Simulation summary

Mn3FeSi4 (R3), [1-100]–[0001] shear strain: +4.5% by MACE-MPA-0 (machine-learned potential) → E_strain 8.985 meV/atom, τ_shear 5.515 GPa
GeSiO4 (C2), [100] axis strained uniaxially by +0.75% by DFT-PBE → E_strain 0.119 meV/atom, longitudinal stress in uniaxial tension (+) or compression (−) 0.442 GPa
B2 CsBr, under biaxial strain of +1.2% in the (110) plane by DFT (LDA) → E_strain 1.339 meV/atom, half-trace of the in-plane stress tensor (compression negative) 0.477 GPa
Hg4Se3S (P-43m), under biaxial strain of -1.2% in the (001) plane by PET-MAD-S 1.6+D3(BJ) (machine-learned potential) → E_strain 0.803 meV/atom, half-trace of the in-plane stress tensor (compression negative) -0.362 GPa
MgCdCu2O4 (Pm), [010]–[100] shear strain: +2.4% by DFT-r2SCAN (remark: doubtful) → E_strain 0.682 meV/atom, τ_shear 0.710 GPa
InGa3PAs3 (Pmm2), [010] axis strained uniaxially by -1.5% by DFT-PBE → E_strain 1.726 meV/atom, longitudinal stress in uniaxial tension (+) or compression (−) -1.523 GPa
CoNi2Si6 (I4/mmm), +1% biaxial strain in (110), no Poisson relaxation by SevenNet-l3i5 (machine-learned potential) → E_strain 2.696 meV/atom, half-trace of the in-plane stress tensor (compression negative) 3.173 GPa
SrCaRu2O6 (Imm2), +1.5% uniaxial strain along [100] by SevenNet-l3i5 (machine-learned potential) → E_strain 1.272 meV/atom, longitudinal stress in uniaxial tension (+) or compression (−) 2.215 GPa